| Crystal | Space group | Method | Remark | Result |
|---|---|---|---|---|
| V3Fe5CuGe | R3m | r²SCAN | - | D_calc 7.65 g/cm3; decomposition energy ΔE_d (compound minus competing phases) 173 meV atom⁻¹; energy of cohesion 4.52 eV/atom; electronic DOS g(E_F) 0.78 per eV per atom |
| RbTlGa2Te3 (1 0 -1) surface | C2/m | r²SCAN+rVV10 | perhaps lowered by a distortion | surface energy 0.31 J/m^2 |
| Cs2BiSb | P212121 | HSE06 | - | calculated energy gap 0.86 eV |
| Heusler Ru2TaAl (1 1 0) surface | Fm-3m | r²SCAN | - | WF 4.60 eV |